Calculated properties

HSE06 with spin-orbit coupling where it matters, at 300 K run on trigonal Sc2In4O9 [P-3c1, #165], carriers: electrons finished: m*_DOS,e (HSE06) = 0.33 mₑ
HSE06 with spin-orbit coupling where it matters, at 300 K run on chalcopyrite AuInS2 finished: m*_DOS,e (HSE06) = 0.06 mₑ
HSE06 with spin-orbit coupling where it matters, at 300 K run on orthorhombic SrGa4Se7 [Pmn21, #31] finished: m*_DOS,e (HSE06) = 0.25 mₑ
HSE06 with spin-orbit coupling where it matters, at 300 K run on rhombohedral AlGeTe [R-3m, #166] finished: m*_DOS,e (HSE06) = 0.14 mₑ
HSE06 with spin-orbit coupling where it matters, at 300 K run on stannite-type Cu2HgGeTe4 finished: m*_DOS,e (HSE06) = 0.19 mₑ
HSE06 with spin-orbit coupling where it matters, at 300 K run on cubic PtGeTe [P213, #198] finished: m*_DOS,e (HSE06) = 1.49 mₑ
HSE06 with spin-orbit coupling where it matters, at 300 K run on tetragonal Cd2SnGeP4 [I-4, #82] finished: m*_DOS,e (HSE06) = 0.10 mₑ
HSE06 with spin-orbit coupling where it matters, at 300 K run on rhombohedral ZnGa4Sb4Te [R3m, #160], carriers: electrons finished: m*_DOS,e (HSE06) = 0.11 mₑ
HSE06 with spin-orbit coupling where it matters, at 300 K run on Ba2In2O5 [Ima2] finished: m*_DOS,e (HSE06) = 0.29 mₑ
HSE06 with spin-orbit coupling where it matters, at 300 K run on TlSrCl3 [Pnma], carriers: electrons finished: m*_DOS,e (HSE06) = 2.49 mₑ
HSE06 with spin-orbit coupling where it matters, at 300 K run on tetragonal AgGa3As2Se2 [P-4m2, #115] finished: m*_DOS,e (HSE06) = 0.09 mₑ
HSE06 run on BiSb3Te6 [R3m] finished: m*_DOS,e (HSE06) = 0.42 mₑ, electron complexity factor (HSE06) = 4.9, HSE06 conduction-band effective mass in the light-mass direction = 0.12 mₑ, maximum eigenvalue of the electron effective mass tensor at the HSE06 level = 0.30 mₑ, minimum vertical separation between the two lowest conduction bands near the CBM (HSE06) = 0.01 eV, assured Fermi surface complexity factor for electrons from HSE06 = 4.9
HSE06 with spin-orbit coupling where it matters, at 300 K run on monoclinic In2F3 [C2/m, #12] finished: m*_DOS,e (HSE06) = 0.57 mₑ
HSE06 with spin-orbit coupling where it matters, at 300 K run on Ba3Ge2Sb4 [P21/c] finished: m*_DOS,e (HSE06) = 1.14 mₑ
HSE06 with spin-orbit coupling where it matters, at 300 K run on Zn2GeS4 [I-42m] finished: m*_DOS,e (HSE06) = 0.31 mₑ
HSE06 with spin-orbit coupling where it matters, at 300 K run on zinc-blende GeSi [F-43m] finished: m*_DOS,e (HSE06) = 1.14 mₑ
HSE06 with spin-orbit coupling where it matters, at 300 K run on tetragonal Ag2BeSnS4 [I-42m, #121] finished: m*_DOS,e (HSE06) = 0.24 mₑ
HSE06 with spin-orbit coupling where it matters, at 300 K run on monoclinic TlIn5S6 [P21/m, #11] finished: m*_DOS,e (HSE06) = 0.70 mₑ
HSE06 with spin-orbit coupling where it matters, at 300 K run on ZnGa4As4S [R3m] finished: m*_DOS,e (HSE06) = 0.09 mₑ